hydroxylated monoclinic HfO$_{2}$(-111) surface (2.3 terminal OH/nm², 2.3 bridging OH/nm²), Cl atom (bonded to Al, and to Hf of the surface; accepting an H bond from O) of intact adsorbed AlMeCl2, surface coverage 0.76 nm⁻² by r2SCAN ΔSCF on r2SCAN+rVV10 geometries (remark: not checked against measurements; a bond of the surface opens) => core-level Cl 2p3/2 binding-energy shift (relative to Cl bonded to Al in gaseous AlMeCl2) -1.71 eV, initial-state part of the Cl 2p3/2 shift (relative to Cl bonded to Al in gaseous AlMeCl2) -0.11 eV, final-state (screening) part of the Cl 2p3/2 shift (relative to Cl bonded to Al in gaseous AlMeCl2) -1.60 eV
p(2×2)-O/Ir(111) (0.25 ML, fcc hollow), Cl atom (in Cl4Nb; bonded to Nb, and to Ir of the surface; Cl-Nb 2.52 Å, Cl-surface Ir 2.42 Å; one of 2 alike) of reacted NbCl5 (split into Cl4Nb (on Ir and O) and Cl (on Ir)), surface coverage 0.98 nm⁻² by PBEsol ΔSCF on r2SCAN+rVV10 geometries (remark: not checked against measurements; other products may be lower) => ΔE$_{B}$(Cl 2p3/2) + Φ(adsorbate-free surface), relative to the average over 5 Cl bonded to Nb in gaseous NbCl$_{5}$ -1.88 eV
clean (0001) surface of cobalt, Cl atom (in Cl3OW; bonded to W, and to 2 Co of the surface) of reacted WOCl4 (split into Cl3OW (on Co) and Cl (on Co)), surface coverage 1.19 nm⁻² by PBEsol ΔSCF on r2SCAN+rVV10 geometries (remark: not checked against measurements; other products may be lower) => BE(Cl 2p3/2) + Φ(adsorbate-free surface) − BE(Cl 2p3/2, Cl bonded to W in WOCl$_{4}$ gas) -1.95 eV
clean (100) surface of copper, Cl atom (in Cl5Si2; bonded to Si; Cl-Si 2.08 Å) of reacted Si2Cl6 (split into Cl5Si2 (on Cu) and Cl (on Cu)), surface coverage 0.99 nm⁻² by r2SCAN ΔSCF on r2SCAN+rVV10 geometries (remark: not checked against measurements; other products may be lower) => BE(Cl 2p3/2) + Φ(adsorbate-free surface) − BE(Cl 2p3/2, Cl bonded to Si in Si$_{2}$Cl$_{6}$ gas) -2.04 eV, Cl 2p3/2 BE shift, initial-state part (adsorbate-free surface WF added, reference: Cl bonded to Si in gas-phase Si$_{2}$Cl$_{6}$) 0.23 eV, Cl 2p3/2 BE shift due to final-state effects, referenced to Cl bound to Si in Si$_{2}$Cl$_{6}$ vapor (WF of the adsorbate-free surface added to the BE) -2.27 eV